Computed values

We ran PBE on ordered Cs$_{0.75}$Rb$_{0.25}$ (Fm$\bar{3}$m) (under biaxial strain of +2% in the (111) plane) and found that its volume per atom is 111.9 Å^3/atom.